molybdenum mononitride in P-6m2 (on the lattice of NbN) was studied in DFT (PBE), where its lowest ω_opt(Γ) (< 0 if imaginary) equals 379.5 cm⁻¹.
rock-salt LaP in Fm-3m (+2.4% biaxial strain in the (001) plane, other dimensions held) was studied in DFT (PBE), where its lowest ω_opt(Γ) (< 0 if imaginary) equals 118.2 cm⁻¹.
Within PET-OMat-S+D3(BJ) (machine-learned potential), TiSnS3Se in P3m1 is found to have a lowest ω_opt(Γ) (< 0 if imaginary) of -33.09 cm⁻¹.
Within MACE-MPA-0 (machine-learned potential), rock salt silver chloride (+2.4% biaxial strain in the (111) plane) is found to have a lowest ω_opt(Γ) (< 0 if imaginary) of 73.13 cm⁻¹.
Within PET-MAD-S 1.6 (machine-learned potential), Ta3Al3C5 in P63/mmc is found to have a lowest ω_opt(Γ) (< 0 if imaginary) of -45.73 cm⁻¹.
Within DFT-LDA, K2PtCl6-type rubidium hexachlorotellurate is found to have a lowest ω_opt(Γ) (< 0 if imaginary) of 10.95 cm⁻¹.
Hf2ZrSe6 in P-31m (at 6 GPa) was studied in DFT-LDA, where its lowest ω_opt(Γ) (< 0 if imaginary) equals 77.02 cm⁻¹.
B2 TiRu in Pm-3m (+3.6% biaxial strain in the (111) plane, other dimensions held) was studied in MACE-MPA-0 (machine-learned potential), where its lowest ω_opt(Γ) (< 0 if imaginary) equals 163.7 cm⁻¹.
Within RPBE, CdTiO2S in P4/mmm is found to have a lowest ω_opt(Γ) (< 0 if imaginary) of -259.0 cm⁻¹.
In2AlPAs2 in I-4m2 was studied in PET-MAD-S 1.6 (machine-learned potential), where its lowest ω_opt(Γ) (< 0 if imaginary) equals 63.44 cm⁻¹.
Within DFT (PBEsol), CsSb4F13 in I-4 is found to have a lowest ω_opt(Γ) (< 0 if imaginary) of 43.64 cm⁻¹, an average ε_∞ of 2.776, a zero-frequency electronic refractive index (directional average) of 1.666 and a birefringence (n_e − n_o) of 0.006.
Within DFT (PBEsol), In5Sb4Bi in R3m is found to have a lowest ω_opt(Γ) (< 0 if imaginary) of 20.72 cm⁻¹.
A two-dimensional structure of tin monosulfide (+3% biaxial strain in its plane) was studied in PET-OMat-S (machine-learned potential), where its lowest ω_opt(Γ) (< 0 if imaginary) equals 54.18 cm⁻¹.
BaSrZrPbO6 in Pmmm was studied in MACE-MPA-0 (machine-learned potential), where its lowest ω_opt(Γ) (< 0 if imaginary) equals -130.3 cm⁻¹.
Within PET-OMAD-S (machine-learned potential), Sc3BAlN5 in Cm is found to have a lowest ω_opt(Γ) (< 0 if imaginary) of 167.0 cm⁻¹.
Within DFT (PBE), Y2Sc3GaN6 in C2/m is found to have a lowest ω_opt(Γ) (< 0 if imaginary) of -64.27 cm⁻¹ and an average ε_∞ of 10.32.
Within PET-OMat-S (machine-learned potential), SrHfSb2Se2 in P4mm is found to have a lowest ω_opt(Γ) (< 0 if imaginary) of -37.35 cm⁻¹.
Within PET-OMat-S+D3(BJ) (machine-learned potential), CuPt-ordered InGaP2 in R3m (-1.2% biaxial strain in the (10-10) plane) is found to have a lowest ω_opt(Γ) (< 0 if imaginary) of 47.73 cm⁻¹.
Fe3AlSi in Pm-3m was studied in PET-OMat-S (machine-learned potential), where its lowest ω_opt(Γ) (< 0 if imaginary) equals -75.16 cm⁻¹.
Within DFT (PBEsol), Ti2PdZn in P4/mmm (-2% biaxial strain in the (001) plane) is found to have a lowest ω_opt(Γ) (< 0 if imaginary) of 104.4 cm⁻¹.
Within DFT (PBEsol), calcium plumbate in Pbam is found to have a lowest ω_opt(Γ) (< 0 if imaginary) of 75.13 cm⁻¹, an average ε_∞ of 4.713 and a zero-frequency electronic refractive index (directional average) of 2.171.
ordered GaP0.5As0.5 in Pmn21 was studied in r2SCAN meta-GGA, where its lowest ω_opt(Γ) (< 0 if imaginary) equals 79.04 cm⁻¹, its average ε_∞ equals 10.36 and its zero-frequency electronic refractive index (directional average) equals 3.218.
Within MACE-MPA-0 (machine-learned potential), cadmium sulfide in P63mc (on the lattice of CdSe) is found to have a lowest ω_opt(Γ) (< 0 if imaginary) of 46.19 cm⁻¹.
Within non-SCC DFTB (tight binding), coesite (silica) (-4.5% biaxial strain in the (001) plane, other dimensions held) is found to have a lowest ω_opt(Γ) (< 0 if imaginary) of 86.31 cm⁻¹.
Within DFT (PBEsol), ZrSn3S8 in R-3m is found to have a lowest ω_opt(Γ) (< 0 if imaginary) of -26.24 cm⁻¹.
Within PET-OMAD-S+D3(BJ) (machine-learned potential), Bi4Te2Se in R-3m (+0.8% uniaxial strain along [1-100]) is found to have a lowest ω_opt(Γ) (< 0 if imaginary) of 37.70 cm⁻¹.
When unstrained K2NaAlF6 (elpasolite, Fm-3m) is measured, the refractive index is 1.376 (at 589 nm). dipotassium sodium hexafluoroaluminate in Fm-3m (-2.25% biaxial strain in the (111) plane) was studied in DFT (PBEsol), where its lowest ω_opt(Γ) (< 0 if imaginary) equals 31.69 cm⁻¹, its average ε_∞ equals 2.042, its zero-frequency electronic refractive index (directional average) equals 1.429 and its birefringence (n_e − n_o) equals 0.000.
Within SevenNet-0 (machine-learned potential), MoP in P-6m2 is found to have a lowest ω_opt(Γ) (< 0 if imaginary) of 261.9 cm⁻¹.
Within PET-OMat-S (machine-learned potential), BaAg2Al in R-3m is found to have a lowest ω_opt(Γ) (< 0 if imaginary) of 55.23 cm⁻¹.
Within r2SCAN meta-GGA, Ge2CO6 in C2 is found to have a lowest ω_opt(Γ) (< 0 if imaginary) of 135.7 cm⁻¹.
LuPb2SbO6 in P4/mmm was studied in CHGNet 0.3.0 (machine-learned potential), where its lowest ω_opt(Γ) (< 0 if imaginary) equals -65.75 cm⁻¹.
V6PtSi in Pm-3 was studied in PET-OMat-S (machine-learned potential), where its lowest ω_opt(Γ) (< 0 if imaginary) equals 133.2 cm⁻¹.